First-principles data

A (112̄0) slab of rhombohedral Hg₃CdSe₂Te₂ (space group R3m) (6.7 Å film) was studied in BEEF-vdW, where its electron affinity χ equals 4.5 eV.

Within r2SCAN, a (101) slab of tetragonal OsK₂O₂Cl₄ (space group I4/mmm) (16.3 Å film) is found to have an electron affinity χ of 4.4 eV.

Within HISS, a sheet of RhBr3 (space group C2/m) (1 layer) is found to have an electron affinity χ of 4.1 eV.

The (11-20) surface of SrIn2N2 (space group P63/mmc) (3.5 Å film) was studied in PBEsol, where its electron affinity χ equals 2.4 eV.

Within r2SCAN, the (010) surface of CsRbHOCl (space group Cm) (10.8 Å film) is found to have an electron affinity χ of 1.4 eV.

Within SG4, a (100) slab of tetragonal Mg₅S₄Se (space group I4/mmm) (3.7 Å film) is found to have an electron affinity χ of 3.2 eV.

Within HSE06, a thin film exposing the (010) face of HgMgS₂ (about 9 Å thick (on the ordered crystal's own axes)) is found to have an electron affinity χ of 4.0 eV.

A (010) slab of orthorhombic SrI₂ (space group Pbca) (15.2 Å film) was studied in HISS, where its electron affinity χ equals 2.5 eV.

A freestanding sheet of monoclinic ZrS₂Br₂ (space group C2/m) (3 layers) was studied in r2SCAN+D3(BJ), where its electron affinity χ equals 4.6 eV.

Within r2SCAN, a (010) slab of monoclinic AlGa₃InP₅ (space group Cm) (5.9 Å film) is found to have an electron affinity χ of 4.8 eV.

Within HISS, the (11-20) surface of CaCdPH (space group P63mc) (8.4 Å film) is found to have an electron affinity χ of 2.4 eV.

Within WC, a (100) slab of orthorhombic Hg₂CdS₃ (space group Imm2) (6.2 Å film) is found to have an electron affinity χ of 4.2 eV.

Within PBEsol, the (110) surface of Cd2OS (space group I-42d) (5.8 Å film) is found to have an electron affinity χ of 4.5 eV.

Within r2SCAN, the (010) surface of Pb4SnSe2Te3 (space group Cm) (4.4 Å film) is found to have an electron affinity χ of 3.4 eV.

A (311) slab of Si-I (9.8 Å film, hydrogen-capped) was studied in HISS, where its electron affinity χ equals 3.4 eV.

A sheet of AsP5 was studied in TASK (remark: doubtful), where its electron affinity χ equals 3.8 eV.

Within MVS, a freestanding sheet of monoclinic TeSe₂ (space group C2/m) (1 layer) is found to have an electron affinity χ of 3.6 eV.

A freestanding sheet of monoclinic Pd₂SeS₃ (space group Pc) (1 layer) was studied in r2SCAN+rVV10, where its electron affinity χ equals 4.6 eV.

The (110) surface of CdAs2 (space group Pna21) (9.9 Å film) was studied in SCAN, where its electron affinity χ equals 3.6 eV.

Within HISS+SOC, a (112̄0) slab of trigonal Th₂N₂S (space group P3̄m1) (12.0 Å film) is found to have an electron affinity χ of 1.7 eV.

Within r2SCAN, the (001) surface of YbCoO3 (space group Pnma) (10.0 Å film) (remark: 4f levels left out) is found to have an electron affinity χ of 4.6 eV.

A freestanding sheet of monoclinic GaS (space group C2/m) (1 layer) was studied in HSE06+D3(BJ), where its electron affinity χ equals 3.2 eV.

A neutral Cl vacancy in a sheet of CoFCl (36-atom cell) was studied in PBEsol, where its electron affinity χ equals 5.4 eV.

A (010) slab of monoclinic Zn₂HgCdTe₄ (space group Cm) (6.6 Å film) was studied in PBEsol+D3(BJ), where its electron affinity χ equals 3.5 eV.

Within MS1, a (112̄0) slab of hexagonal AuKCl₂ (space group P6₃/mmc) (7.4 Å film) is found to have an electron affinity χ of 2.0 eV.

Within LDA, a thin film exposing the (100) face of HgCdS₂ (about 10 Å thick ({110} on the underlying cubic axes)) is found to have an electron affinity χ of 4.9 eV.

A (100) slab of orthorhombic Pb₄MgS₄Se (space group Imm2) (4.1 Å film) was studied in LDA, where its electron affinity χ equals 3.1 eV.

In experiments on GaP (F-43m), the electron affinity is 3.4 eV ((100) face, cleaned and annealed surface, UV photoemission). Within MVS, the (100) surface of GaP (space group P42/mnm) (13.3 Å film) is found to have an electron affinity χ of 3.9 eV.

Within r2SCAN, a (100) slab of tetragonal Hg₃BeTe₄ (space group I4̄2m) (12.6 Å film) (remark: doubtful: the cells may differ in a second way, such as a distortion that only some of them made, so their differences needn't come from the stated change) is found to have an electron affinity χ of 4.2 eV.

Within vdW-DF3-opt1, a (110) slab of monoclinic Sn₂GeSi₂ (space group C2/m) (8.2 Å film, hydrogen-capped) is found to have an electron affinity χ of 3.6 eV.

A (100) slab of orthorhombic SrO₂ (space group Cmcm) (7.7 Å film) was studied in r2SCAN, where its electron affinity χ equals 1.4 eV.

A freestanding sheet of monoclinic BiInS (space group C2/m) (2 layers) was studied in r2SCAN+D3(BJ)+SOC, where its electron affinity χ equals 3.8 eV.